When an O atom (neighbours Ga at 1.92 Å (which has 4 O), Ga at 1.93 Å (4 O), Zn at 2.22 Å (4 O), Zn at 2.25 Å (4 O); 1.72 Å from the defect) at an O vacancy (charge +2; the missing O was bonded to 2 Ga and 1 Zn; nearest metals Ga at 2.0 Å, Zn at 2.1 Å, Zn at 2.7 Å, Ga at 3.2 Å and Ga at 3.2 Å) in amorphous indium gallium zinc oxide with an atomic ratio of In:Ga:Zn = 2:3:1 is calculated with LAK on r²SCAN geometries (remark: such values missed their lab check; a learned potential made the glass; includes a lasting rearrangement of the glass), the C_Q (e²qQ/h) of ¹⁷O is 3.09 MHz and the asymmetry ηQ of the quadrupole coupling tensor is 0.37.
We ran DFT-r2SCAN on an O atom (bonded to 3 Ga; 1.54 Å from the defect) at an O vacancy (charge +2; the missing O was bonded to 2 Ga; nearest metals Ga at 1.6 Å, Ga at 2.7 Å, Zn at 2.8 Å, Ga at 3.1 Å and In at 3.5 Å) in amorphous indium gallium zinc oxide with an atomic ratio of In:Ga:Zn = 1:3:2 (remark: such values missed their lab check; a learned potential made the glass; includes a lasting rearrangement of the glass) and found that its C_Q (e²qQ/h) of ¹⁷O is 5.76 MHz and its asymmetry ηQ of the quadrupole coupling tensor is 0.28.
When an O atom (bonded to 2 Ga and 1 Zn; 2.02 Å from the defect) at an O vacancy holding two H (charge +2; as one H on metal and a hydroxyl; the missing O was bonded to 2 Ga and 1 Zn; nearest metals Ga at 1.9 Å, Ga at 1.9 Å, Ga at 3.5 Å, Zn at 3.8 Å and Ga at 3.8 Å) in amorphous Ga-Zn oxide (Ga:Zn = 1:1) is calculated with LAK on r²SCAN geometries (remark: such values missed their lab check; a learned potential made the glass; includes a lasting rearrangement of the glass), the C_Q (e²qQ/h) of ¹⁷O is 3.54 MHz.
We ran HSE06 on r²SCAN geometries on an O atom (bonded to 2 In, 1 Ga and 1 Zn; 2.54 Å from the defect) at an O vacancy (charge +2; the missing O was bonded to 2 In and 2 Zn; nearest metals In at 2.3 Å, In at 2.5 Å, Zn at 2.5 Å, Zn at 2.7 Å and Zn at 2.8 Å) in amorphous indium gallium zinc oxide with an atomic ratio of In:Ga:Zn = 5:1:3 (remark: such values missed their lab check; a learned potential made the glass; includes a lasting rearrangement of the glass) and found that its C_Q (e²qQ/h) of ¹⁷O is 1.17 MHz.
When an O atom (bonded to 1 Ga and 3 Zn; 2.84 Å from the defect) at an O vacancy holding one H (charge -1; as H on metal; the missing O was bonded to 1 Ga and 3 Zn; nearest metals Zn at 1.8 Å, Zn at 1.9 Å, Zn at 1.9 Å, Ga at 2.3 Å and Zn at 3.2 Å) in amorphous GaZnO_x (Ga/Zn = 1/2) is calculated with HSE06 on r²SCAN geometries (remark: such values missed their lab check; a learned potential made the glass; metals trap two of the electrons, and in HSE06 such forms are almost never as stable as charge +1), the C_Q (e²qQ/h) of ¹⁷O is 3.53 MHz.
We ran LAK on r²SCAN geometries on an O atom (bonded to 2 In, 1 Ga and 1 Zn; to 1 In, 1 Ga and 2 Zn without the defect; 2.00 Å from the defect) at an O vacancy with one H 4.0 Å away (charge +1; as H on metal; the missing O was bonded to 1 In and 2 Zn; the metals nearest to the vacant site are Zn at 1.8 Å, In at 2.2 Å, Zn at 2.3 Å, In at 2.8 Å and Ga at 3.1 Å) in melt-quenched amorphous InGaZnO4 (quench rate 270 K/ps) (remark: such values missed their lab check; a learned potential made the glass; includes a lasting rearrangement of the glass) and found that its C_Q (e²qQ/h) of ¹⁷O is -2.40 MHz.
When an O atom (bonded to 1 Ga and 2 Zn; 3.83 Å from the defect) at interstitial H (charge -1; as a hydroxyl; nearest metals Ga at 2.4 Å, Zn at 2.7 Å, Ga at 2.7 Å, Ga at 3.0 Å and Zn at 3.1 Å) in amorphous GaZnO_x (Ga/Zn = 2/1) is calculated with LAK on r²SCAN geometries (remark: such values missed their lab check; a learned potential made the glass; metals trap two of the electrons; the sign means little, as η is near 1), the C_Q (e²qQ/h) of ¹⁷O is -4.49 MHz.
When an O atom (bonded to 1 In, 2 Ga and 1 Zn; to 2 Ga and 1 Zn without the defect; 3.25 Å from the defect) at interstitial H (charge +1; as a hydroxyl; nearest metals Ga at 2.4 Å, Zn at 2.5 Å, Ga at 3.1 Å, Ga at 3.2 Å and Ga at 3.3 Å) in amorphous indium gallium zinc oxide with an atomic ratio of In:Ga:Zn = 1:4:1 is calculated with HSE06 on r²SCAN geometries (remark: such values missed their lab check; a learned potential made the glass; includes a lasting rearrangement of the glass; the sign means little, as η is near 1), the C_Q (e²qQ/h) of ¹⁷O is -4.39 MHz.
We ran LAK on r²SCAN geometries on an O atom (bonded to 2 In and 2 Zn; 3.75 Å from the defect) at interstitial H (charge -1; as a hydroxyl; nearest metals Ga at 2.4 Å, In at 2.5 Å, Ga at 2.5 Å, Zn at 2.6 Å and Zn at 2.6 Å) in amorphous indium gallium zinc oxide with an atomic ratio of In:Ga:Zn = 5:1:6 (remark: such values missed their lab check; a learned potential made the glass; it may ionize in a larger cell; metals trap two of the electrons, and in HSE06 such forms are almost never as stable as charge +1; includes a lasting rearrangement of the glass) and found that its C_Q (e²qQ/h) of ¹⁷O is 3.46 MHz.
We ran LAK on r²SCAN geometries on an O atom (bonded to 1 In and 3 Zn; 3.80 Å from the defect) at an O vacancy holding two H (charge +2; as one H on metal and a hydroxyl; the missing O was bonded to 4 In; nearest metals In at 2.2 Å, In at 2.2 Å, In at 2.5 Å, Zn at 3.0 Å and In at 3.1 Å) in amorphous In-Ga-Zn oxide (In:Ga:Zn = 2:1:3) (remark: such values missed their lab check; a learned potential made the glass; includes a lasting rearrangement of the glass) and found that its C_Q (e²qQ/h) of ¹⁷O is -1.71 MHz.
When an O atom (bonded to 1 In, 1 Ga and 2 Zn; 3.59 Å from the defect) at an O vacancy holding two H (charge 0; as two H on metals; the missing O was bonded to 3 In and 1 Ga; nearest metals In at 2.1 Å, Ga at 2.2 Å, In at 2.4 Å, In at 2.4 Å and Ga at 3.7 Å) in amorphous indium gallium zinc oxide with an atomic ratio of In:Ga:Zn = 3:2:1 is calculated with DFT-r2SCAN (remark: such values missed their lab check; a learned potential made the glass; the sign means little, as η is near 1), the C_Q (e²qQ/h) of ¹⁷O is 3.06 MHz and the asymmetry ηQ of the quadrupole coupling tensor is 0.96.
When an O atom (bonded to 3 Ga; to 1 In and 2 Ga without the defect; 3.96 Å from the defect) at an O vacancy (charge +2; the missing O was bonded to 3 Ga; nearest metals Ga at 2.1 Å, Ga at 2.4 Å, Ga at 3.0 Å, Ga at 3.1 Å and Ga at 3.6 Å) in amorphous In-Ga oxide (In:Ga = 1:5) is calculated with DFT-r2SCAN (remark: such values missed their lab check; a learned potential made the glass; includes a lasting rearrangement of the glass), the C_Q (e²qQ/h) of ¹⁷O is 2.62 MHz and the asymmetry ηQ of the quadrupole coupling tensor is 0.72.
We ran HSE06 on r²SCAN geometries on an O atom (bonded to 2 In and 1 Zn; 3.15 Å from the defect) at interstitial H (charge -1; as a hydroxyl; nearest metals Zn at 2.5 Å, In at 2.7 Å, In at 2.8 Å, In at 3.0 Å and Zn at 3.1 Å) in amorphous indium gallium zinc oxide with an atomic ratio of In:Ga:Zn = 2:1:2 (remark: such values missed their lab check; a learned potential made the glass; metals trap two of the electrons, and in HSE06 such forms are almost never as stable as charge +1; includes a lasting rearrangement of the glass) and found that its C_Q (e²qQ/h) of ¹⁷O is 4.61 MHz.
We ran LAK on r²SCAN geometries on an O atom (bonded to 3 Ga; 1.65 Å from the defect) at interstitial H (charge +1; as a hydroxyl; nearest metals Ga at 2.3 Å, In at 2.6 Å, Ga at 2.8 Å, Ga at 2.8 Å and Ga at 2.9 Å) in amorphous In-Ga-Zn oxide (In:Ga:Zn = 1:2:1) (remark: such values missed their lab check; a learned potential made the glass) and found that its C_Q (e²qQ/h) of ¹⁷O is 2.77 MHz.
When an O atom (bonded to 3 Ga; 3.69 Å from the defect) at interstitial H (charge +1; as a hydroxyl; nearest metals Ga at 2.4 Å, Ga at 2.7 Å, Ga at 3.1 Å, Ga at 3.3 Å and Ga at 3.3 Å) in non-crystalline Ga2O3 is calculated with DFT-r2SCAN (remark: such values missed their lab check; a learned potential made the glass), the C_Q (e²qQ/h) of ¹⁷O is 4.83 MHz and the asymmetry ηQ of the quadrupole coupling tensor is 0.44.
We ran DFT-r2SCAN on an O atom (bonded to 1 In, 1 Ga and 1 Zn; 2.72 Å from the defect) at an O vacancy with one H 3.0 Å away (charge -1; as H on metal; the missing O was bonded to 1 In and 2 Zn; the metals nearest to the vacant site are In at 1.5 Å, Zn at 1.7 Å, Zn at 2.6 Å, Ga at 3.1 Å and Zn at 3.1 Å) in amorphous indium gallium zinc oxide with an atomic ratio of In:Ga:Zn = 1:1:4 (remark: such values missed their lab check; a learned potential made the glass; metals trap two of the electrons, and in HSE06 such forms are almost never as stable as charge +1; the sign means little, as η is near 1) and found that its C_Q (e²qQ/h) of ¹⁷O is 4.94 MHz and its asymmetry ηQ of the quadrupole coupling tensor is 0.90.
We ran HSE06 on r²SCAN geometries on an O atom (bonded to 1 In and 3 Zn; 2.99 Å from the defect) at an O vacancy (charge +2; the missing O was bonded to 2 In and 1 Zn; nearest metals In at 2.4 Å, In at 2.4 Å, Zn at 2.7 Å, Zn at 3.0 Å and Zn at 3.4 Å) in amorphous InZnO_x (In/Zn = 1/3) (remark: such values missed their lab check; a learned potential made the glass) and found that its C_Q (e²qQ/h) of ¹⁷O is 2.44 MHz.
We ran LAK on r²SCAN geometries on an O atom (bonded to 3 In and 1 Zn; 3.78 Å from the defect) at interstitial H (charge +1; as a hydroxyl; nearest metals Zn at 2.4 Å, Zn at 2.5 Å, Zn at 2.5 Å, Zn at 2.6 Å and Zn at 2.6 Å) in amorphous InZnO_x (In/Zn = 1/5) (remark: such values missed their lab check; a learned potential made the glass; includes a lasting rearrangement of the glass; the sign means little, as η is near 1) and found that its C_Q (e²qQ/h) of ¹⁷O is -2.43 MHz.
When an O atom (bonded to 2 In and 2 Zn; 3.59 Å from the defect) at an O vacancy (charge +2; the missing O was bonded to 3 In and 1 Zn; nearest metals In at 2.3 Å, In at 2.5 Å, In at 2.6 Å, In at 2.8 Å and Zn at 2.9 Å) in amorphous In-Zn oxide (In:Zn = 2:1) is calculated with DFT-r2SCAN (remark: such values missed their lab check; a learned potential made the glass; includes a lasting rearrangement of the glass), the C_Q (e²qQ/h) of ¹⁷O is -2.73 MHz and the asymmetry ηQ of the quadrupole coupling tensor is 0.54.
When an O atom (bonded to 2 In and 1 Ga at 1.82 to 2.17 Å) in amorphous InGaO_x (In/Ga = 1/2) (pristine, quenched model 6) is calculated with LAK on r²SCAN geometries (remark: such values missed their lab check; a learned potential made the glass; the sign means little, as η is near 1), the C_Q (e²qQ/h) of ¹⁷O is -4.62 MHz.
We ran HSE06 on r²SCAN geometries on an O atom (bonded to 4 In; 2.61 Å from the defect) at an O vacancy holding one H (charge -1; as H on metal; the missing O was bonded to 2 In and 1 Ga; nearest metals In at 1.8 Å, In at 1.8 Å, Ga at 2.1 Å, In at 3.1 Å and Ga at 3.2 Å) in amorphous indium gallium zinc oxide with an atomic ratio of In:Ga:Zn = 4:2:3 (remark: such values missed their lab check; a learned potential made the glass; it may ionize in a larger cell; metals trap two of the electrons, and in HSE06 such forms are almost never as stable as charge +1) and found that its C_Q (e²qQ/h) of ¹⁷O is 1.99 MHz.
When an O atom (bonded to 2 In and 1 Ga at 1.80 to 2.20 Å) in amorphous In-Ga oxide (In:Ga = 2:1) (defect-free, quenched sample 4) is calculated with r²SCAN with semicore states (remark: such values missed their lab check; a learned potential made the glass), the C_Q (e²qQ/h) of ¹⁷O is 4.37 MHz.
When an O atom (bonded to 4 In; to 3 In without the defect; 3.34 Å from the defect) at an O vacancy holding two H (charge 0; as two H on metals; the missing O was bonded to 3 In; nearest metals In at 2.2 Å, In at 2.3 Å, In at 2.4 Å, In at 3.2 Å and In at 3.2 Å) in non-crystalline In2O3 is calculated with HSE06 on r²SCAN geometries (remark: such values missed their lab check; a learned potential made the glass), the C_Q (e²qQ/h) of ¹⁷O is 2.60 MHz.
We ran DFT-r2SCAN on an O atom (bonded to 2 Ga and 1 Zn; 3.90 Å from the defect) at interstitial H (charge -1; as a hydroxyl; nearest metals Ga at 2.3 Å, Zn at 2.4 Å, Ga at 2.6 Å, Ga at 3.1 Å and Zn at 3.2 Å) in amorphous Ga-Zn oxide (Ga:Zn = 5:1) (remark: such values missed their lab check; a learned potential made the glass; metals trap two of the electrons) and found that its C_Q (e²qQ/h) of ¹⁷O is 5.37 MHz and its asymmetry ηQ of the quadrupole coupling tensor is 0.25.